First-principles data

r2SCAN+rVV10 run on BSG oxide with a 4:15 B-to-Si atomic ratio (simulation cell Si30B8O72), reaction B-O + HCl → B-Cl + H-O of one molecule with one B-O bond, in the product, at one 1.37 Å B–O bond picked for a low product, with the attacked B bonded to 3 O, and the leaving O to 2 B at 130° to the bond (remark: the glass is a bond-switching model) finished: B–O distance (attacked atom to leaving atom) = 4.01 Å, distance between the attacked B and the Cl of the molecule = 1.77 Å, distance between the Cl of the molecule and the transferred H = 3.68 Å, leaving O–transferred H separation = 0.97 Å